Simulation summary

In3GaSe3S (P3m1)
functional: PBE+rVV10L
hole mass (harmonic mean over directions): 0.138 m_e

InGaMgO4 (R3m), +1% uniaxial strain along [0001], other dimensions held
functional: DFT (PBEsol)
mean distance to the nearest neighbour: 1.996 Å
shortest distance from Ga to its first shell of neighbours: 1.933 Å
longest distance from Ga to its first shell of neighbours: 1.968 Å

Li5TaO5 (C2/m)
functional: DFT (PBE)
volume: 9.9 Å³ per atom

HfAgGe (I4/mmm)
functional: PET-OMat-S (machine-learned potential)
bulk modulus: 114 GPa